Calculated properties

1. non-crystalline SiO2, one Xe atom, at rest in the lowest-energy site of one cell, centered 3.63 Å from the nearest atom of the pristine glass, shortest contact Xe–O 3.64 Å: r2SCAN+rVV10 (remark: a learned potential made the glass) harmonic wavenumber ν̃ of the highest-frequency guest mode in a rigid glass matrix 30 1/cm, 2nd highest guest harmonic frequency in the frozen-host approximation 20 1/cm, 3rd highest harmonic vibrational wavenumber of the guest in the rigid glass 20 1/cm
2. SiGe (F-43m) with Al replacing 3.7% of the Ge atoms (8.7×10²⁰ cm⁻³), non-SOC calculation, ordered alloy host at its undoped r2SCAN lattice constants, periodic neutral impurity array: HSE06 on r2SCAN geometries (remark: not checked against measurements) EV − EF 0.324 eV, energy difference between the conduction band edge and the Fermi level (Ec − EF) 1.331 eV
3. monoclinic ZrO2, space group P21/c, with Ti substituted on 6.25% of the cation sublattice, in-plane lattice fixed to the polar phase's (001) plane at -1% biaxial strain, most stable orientation of this phase, one Zr30Ti2O64 special quasirandom structure: r2SCAN+rVV10 (remark: not checked against measurements) relative energy (polar Pca2_1 film = 0) -31.2 meV per formula unit
4. electron-induced dipolar dissociation of gaseous Mo(CO)2(PF3) into Mo(CO)2⁺ and PF3⁻: ωB97M-V//ωB97X-D3(BJ) (remark: not checked against measurements; far from the other functionals) thermodynamic energy threshold E_thr at 0 K 9.30 eV
5. gaseous HfCl4(C2H4), name: tetrachloro(ethylene)hafnium: ωB97X-D3(BJ) Hirshfeld charge of the hafnium atom 0.61 e, Hirshfeld (stockholder) charge of each Cl atom -0.18 e, Hirshfeld charge of the ethene ligand 0.10 e
6. bare NiAl(110), surface Al atom (bonded to 6 Ni and 4 Al, and to N and Si of the adsorbate; level with the adsorbate-free surface's top heavy atom) beside reacted trisilylamine (split into H7NSi3 (on Al and Ni) and 2 × H (on Ni)), coverage 1.08 per nm²: PBEsol ΔSCF on r2SCAN+rVV10 geometries (remark: its lab check passed, but had no case like this; other products may be lower) aluminum 2p3/2 core-electron binding energy shift (ΔCEBE) from the same level in the substrate 0.57 eV
7. Si(100)-2×1 surface saturated with H–Si–Si–OH dimers, all oriented the same way within a row, surface O atom (bonded to H and Si, and to B of the adsorbate; level with the adsorbate-free surface's top heavy atom) beside intact adsorbed BH3, surface coverage 0.85 nm⁻²: r2SCAN on r2SCAN+rVV10 geometries ground-state partial charge on O from Bader analysis -1.50 e, q_Bader(O) with the core hole (hole charge included) -0.92 e
8. near-interfacial V_O defect with one F atom added, a-Al2O3 on a-In3GaZn2O8, within non-crystalline In3GaZn2O8, 2.6 Å from interface no. 1: HISS (remark: one site in one model; not checked against measurements) Eb(F) at constant q = +1 (vs. free F atom, Eb > 0 means bound) 5.30 eV, energy required to remove the F atom to a free atom, with the Fermi level at the CBM of amorphous In3GaZn2O8 4.73 eV
9. Ga-substituted rutile TiO2 (8-f.u. supercell, 2 Ga_Ti, 1 oxygen vacancy), minimum-energy arrangement among those tried, (110) film, biaxial in-plane strain = +2%, P1, ideal rutile coordinate system with a ≤ b: PBEsol (remark: not checked against measurements; for one orientation of the dopants; the cell is polar, so this may be a frozen ferroelectric's response; undoped rutile TiO2 comes out much too soft; includes local shifts around the defects) point-charge polarization with formal ionic charges 15.1 μC/cm²
10. amorphous indium gallium zinc oxide with an atomic ratio of In:Ga:Zn = 1:3:6, O atom (bonded to 3 Zn; 2.89 Å from the defect) at an O vacancy (charge 0; the missing O was bonded to 1 Ga and 3 Zn; nearest metals Zn at 1.5 Å, Ga at 1.5 Å, Zn at 2.0 Å, Zn at 2.3 Å and Zn at 3.4 Å): r2SCAN (remark: such values missed their lab check; a learned potential made the glass) ¹⁷O C_Q 2.83 MHz, η (EFG) 0.49
11. an O vacancy near the interface of amorphous HfO2 on amorphous InGaZn4O7, 0.9 Å into the amorphous InGaZn4O7 from interface 2, total charge 0, reaction: the O vacancy + H2 → 2 H on its cations: HSE06 (remark: one path at one site in one model; an end point may not be fully relaxed; more than one step, with one saddle converged; not checked against measurements) energy barrier from the initial state to the transition state 0.43 eV, reverse energy barrier 0.84 eV
12. clean (0001) facet of Ru, reaction IiPr → C9H15N2* + H* (by C-H scission; IiPr = 1,3-diisopropylimidazol-2-ylidene), 1.01 nm² surface unit cell: optB88-vdW//r2SCAN+rVV10 (remark: not checked against measurements) adsorbed-product state energy with respect to the isolated reactants (with annealing of the surface) -2.66 eV
13. gaseous VOF2⁻, triplet, anion of: difluorooxovanadium: B2GP-PLYP-D3(BJ)//ωB97X-D3(BJ) (remark: the singlet is spin-contaminated, so the true gap may differ much) ΔE(triplet → singlet) excluding zero-point energy 0.33 eV
14. CH2C(CH2)O* dissociation to CH2C(CH)O* + H* at the (111) surface of copper: harmonic transition-state theory on optB88-vdW//rev-vdW-DF2 (remark: the same calculation in rev-vdW-DF2 missed its lab check on barriers) decadic logarithm of the forward rate coefficient in s⁻¹ at 200 °C -4.1, decadic logarithm of the forward rate coefficient in s⁻¹ at 300 °C -1.2, decadic logarithm of the forward rate coefficient in s⁻¹ at 400 °C 0.9, log₁₀(k_−1/s⁻¹), reverse step, per site with θ = 1 for each reacting adsorbate, T = 300 °C 7.8
15. substitutional carbon on the silicon site in the vicinity of the polar-face 4H-SiC/SiO2 interface, 0.8 Å into the 4H-SiC from interface 1, the Si face, (0001), of 4H-SiC against SiO2, at a site bonded to 3 C + 1 O, Fermi level at the VBM of 4H-SiC, against graphite and Si: HSE06 (remark: one site in one model; includes a wider rearrangement of the stack; not checked against measurements) formation energy of the +2 charge state 3.81 eV
16. layer of atomic H on the Pt(111) surface, 14.8 × 10¹⁴ H atoms/cm²: rev-vdW-DF2 (remark: this method missed its lab check on pure metals) mean adsorption energy per H atom (H taken from gaseous ½ H2, negative if exothermic) -0.39 eV